DFT (r2SCAN) gives Ge$_2$PbC$_3$ (space group P3m1, #156) a density of states within about 0.4 eV of the Fermi energy of 0.150 states/eV per atom. DFT (PBEsol) predicts that Pb incorporated on the Al sublattice in ZrTaAlC (space group P-3m1, #164) (Pb doping level: 25%) has a density of states within about 0.4 eV of the Fermi energy of 0.396 states/eV per atom. r2SCAN+D3(BJ) predicts that HfTa$_4$C$_5$ (space group R-3m, #166) has a density of states within about 0.4 eV of the Fermi energy of 0.272 states/eV per atom. DFT (PBEsol) gives In incorporated on the Ge sublattice in Pd$_2$GeSi (space group Pmn2$_1$, #31) (In doping level: 25%) a density of states within about 0.4 eV of the Fermi energy of 0.263 states/eV per atom.